- HfNTi (space group No. 65): GGA-PBE first-shell N bond distance (max.) 2.226 Å
- N2NbTa (space group No. 44), -2% equibiaxial strain in (100): GGA-PBEsol first-shell N bond distance (max.) 2.202 Å, strain along the (100) plane normal 1.294 %
- TaMo5N6 (space group C2/m), +3% biaxial strain in the (001) plane: LDA first-shell N bond distance (max.) 2.216 Å, strain along the (001) plane normal -1.586 %
- In7N8Sc (space group No. 12), -3% axial strain in the [001] direction: GGA-PBE first-shell N bond distance (max.) 2.382 Å, ⟨ε_⊥⟩ 0.793 %
- AlGa2N3 (space group No. 71), -3% axial strain in the [100] direction: GGA-PBEsol first-shell N bond distance (max.) 2.116 Å, ⟨ε_⊥⟩ 0.641 %
- AlInN6Sc3Y (space group No. 25), -0.8% axial strain in the [100] direction: GGA-PBEsol first-shell N bond distance (max.) 2.331 Å, ⟨ε_⊥⟩ 0.172 %
- InN2Sc (space group No. 31), +1.6% axial strain in the [001] direction: r²SCAN first-shell N bond distance (max.) 2.180 Å, ⟨ε_⊥⟩ -0.650 %
- γ-N5P3, -1.2% equibiaxial strain in (001): LDA first-shell N bond distance (max.) 1.727 Å, strain along the (001) plane normal 0.404 %
- AlB2Ga3N6 (space group No. 8), at p = 12 GPa: GGA-PBEsol first-shell N bond distance (max.) 2.012 Å, ΔV/V_0 -4.772 %
- AlIn5N6 (space group No. 8), at p = 5 GPa: GGA-PBEsol first-shell N bond distance (max.) 2.189 Å, ΔV/V_0 -3.175 %
- Al2InN4Sc (space group No. 6), +2.4% axial strain in the [010] direction: GGA-PBE first-shell N bond distance (max.) 2.201 Å, ⟨ε_⊥⟩ -0.705 %
- C3N4Zr7 (space group No. 12), -0.8% equibiaxial strain in (001): GGA-PBE first-shell N bond distance (max.) 2.345 Å, strain along the (001) plane normal 0.473 %
- NbMoN2 (space group Pmm2), -3.6% biaxial strain in the (001) plane: GGA-PBEsol first-shell N bond distance (max.) 2.177 Å, strain along the (001) plane normal 2.362 %
- AlAsGa3N2P (space group No. 8), +1.5% equibiaxial strain in (010): LDA first-shell N bond distance (max.) 2.062 Å, strain along the (010) plane normal -1.183 %
- SnGe3Si2N8 (space group Pm), +2% biaxial strain in the (001) plane: GGA-PBEsol first-shell N bond distance (max.) 2.015 Å, strain along the (001) plane normal -1.535 %
- Nb3W3C2N4 (space group Cm), +2.25% biaxial strain in the (001) plane: r²SCAN first-shell N bond distance (max.) 2.300 Å, strain along the (001) plane normal -1.359 %
- GeSi5N8 (space group Pm), +2.4% uniaxial strain along [001]: GGA-PBEsol first-shell N bond distance (max.) 1.839 Å, ⟨ε_⊥⟩ -0.678 %
- Ti2N2O (space group Cc), -1.2% biaxial strain in the (001) plane: GGA-PBE first-shell N bond distance (max.) 2.289 Å, strain along the (001) plane normal 0.983 %
- MoN3W2 (space group No. 38), -1.5% equibiaxial strain in (010): GGA-PBE first-shell N bond distance (max.) 2.200 Å, strain along the (010) plane normal 1.085 %
- In2GaAl3N6 (space group Cm), -1.5% biaxial strain in the (001) plane: GGA-PBEsol first-shell N bond distance (max.) 2.151 Å, strain along the (001) plane normal 1.241 %
- N8NbTi7 (space group No. 12), -1% axial strain in the [100] direction: GGA-PBEsol first-shell N bond distance (max.) 2.162 Å, ⟨ε_⊥⟩ 0.283 %
- BN (space group No. 42), +2.4% axial strain in the [100] direction: rev-vdW-DF2 first-shell N bond distance (max.) 1.470 Å, ⟨ε_⊥⟩ -0.452 %
- Ge2N4Si (space group No. 6), +2% axial strain in the [010] direction: LDA first-shell N bond distance (max.) 1.857 Å, ⟨ε_⊥⟩ -0.412 %
- Ge2N8SiSn3 (space group No. 6), -1.5% equibiaxial strain in (100): r²SCAN first-shell N bond distance (max.) 2.101 Å, strain along the (100) plane normal 1.266 %